DFT results

Formula  Case  Theory  Remark  Result
the reaction Rh(cod)(Cp)* → Rh(Cp)* + cod* on Rh(111) precovered with 5.7 NH per nm²  1.57 nm² cell, cod: 1,5-cyclooctadiene  harmonic transition-state theory on r2SCAN+rVV10//rev-vdW-DF2  the same calculation in rev-vdW-DF2 missed its lab check on clean surfaces' barriers; DFT didn't follow the whole path; the slab's lower magnetic state isn't used; may be too fast, as any rise to the separated fragments isn't counted  log10 k_f(200 °C) in s⁻¹ -12.3; log10 k_f(300 °C) in s⁻¹ -7.8; log10 k_f(400 °C) in s⁻¹ -4.6; base-10 logarithm of the reaction probability per incident gas molecule at 300 °C, if not blocked by the layer -15.0
the reaction MoOF4* + Al* → MoOF3* + AlF* on Mo(110)  -  harmonic transition-state theory on r2SCAN+rVV10//rev-vdW-DF2  the same calculation in rev-vdW-DF2 missed its lab check on barriers  log10(k_f/s⁻¹) at 200 °C, per site at unit coverages 10.1; log10(k_f/s⁻¹) at 300 °C, per site at unit coverages 10.6; log10(k_f/s⁻¹) at 400 °C, per site at unit coverages 11.0; log10 of the reverse rate constant in s⁻¹ at 300 °C, per site at unit coverages -1.0
H-transfer step from adsorbed Ru(C₂H₅)Cl₃ to the Ru(0001) surface, Ru(C₂H₅)Cl₃* → Ru(C₂H₄)Cl₃* + H*  -  harmonic transition-state theory on r2SCAN+rVV10//rev-vdW-DF2  the same calculation in rev-vdW-DF2 missed its lab check on barriers  log10 k_f(200 °C) in s⁻¹ 7.8; log10 k_f(300 °C) in s⁻¹ 8.6; log10 k_f(400 °C) in s⁻¹ 9.3; log10 of the reverse rate constant in s⁻¹ at 300 °C, per site at unit coverages 2.6
*CH₂C + *O → *CHC + *OH on Ir(211)  -  harmonic transition-state theory on rev-vdW-DF2  this method missed its lab check on barriers; a lower path, on which other bonds change too, may exist  log10(k_f/s⁻¹) at 200 °C, per site at unit coverages -3.3; log10(k_f/s⁻¹) at 300 °C, per site at unit coverages -0.5; log10(k_f/s⁻¹) at 400 °C, per site at unit coverages 1.5; log10 of the reverse rate constant in s⁻¹ at 300 °C, per site at unit coverages -3.7
the reaction Ti(C2H4)Cl3* → TiCl3* + C2H4* on Al-terminated Al3Ti(110)  -  harmonic transition-state theory on rev-vdW-DF2  this method missed its lab check on barriers  log10 k_f(200 °C) in s⁻¹ 7.2; log10 k_f(300 °C) in s⁻¹ 8.3; log10 k_f(400 °C) in s⁻¹ 9.0; log10 of the reverse rate constant in s⁻¹ at 300 °C, per site at unit coverages 11.9
the reaction AlH3Cl* → AlH2Cl* + H* on Al/Sc-terminated Al3Sc(111)  -  harmonic transition-state theory on optB88-vdW//rev-vdW-DF2  the same calculation in rev-vdW-DF2 missed its lab check on barriers; the saddle has no imaginary mode on a rigid slab; the saddle is mainly another motion than the bond's breaking  log10 k_f(200 °C) in s⁻¹ 11.2; log10 k_f(300 °C) in s⁻¹ 11.3; log10 k_f(400 °C) in s⁻¹ 11.3; log10 of the reverse rate constant in s⁻¹ at 300 °C, per site at unit coverages 8.2
the reaction cyclo[CH2CH2CHCHCH]* → CpH* + H* on Si/Ti-terminated C54-TiSi2(131) (axes a < b < c)  -  harmonic transition-state theory on RPBE//rev-vdW-DF2  -  log10 k_f(200 °C) in s⁻¹ 8.4; log10 k_f(300 °C) in s⁻¹ 9.2; log10 k_f(400 °C) in s⁻¹ 9.8; log10 of the reverse rate constant in s⁻¹ at 300 °C, per site at unit coverages 10.1
conversion of adsorbed Al(CH₃)₂Cl and adsorbed RuCl₂(CO)₃ into adsorbed Al(CH₃)₂Cl₂ and adsorbed RuCl(CO)₃ on Al-terminated RuAl(100)  -  harmonic transition-state theory on rev-vdW-DF2  this method missed its lab check on barriers; close to its periodic image, so may depend on the cell's size; no saddle, as the path falls straight to the products  log10(k_f/s⁻¹) at 200 °C, per site at unit coverages 11.3; log10(k_f/s⁻¹) at 300 °C, per site at unit coverages 11.4; log10(k_f/s⁻¹) at 400 °C, per site at unit coverages 11.6; log10 of the reverse rate constant in s⁻¹ at 300 °C, per site at unit coverages 7.3
reaction CH* → C* + H* on Mo/N-terminated β-Mo2N(001)  -  harmonic transition-state theory on rev-vdW-DF2  this method missed its lab check on barriers  log10 k_f(200 °C) in s⁻¹ 8.4; log10 k_f(300 °C) in s⁻¹ 9.2; log10 k_f(400 °C) in s⁻¹ 9.8; log10 of the reverse rate constant in s⁻¹ at 300 °C, per site at unit coverages 6.0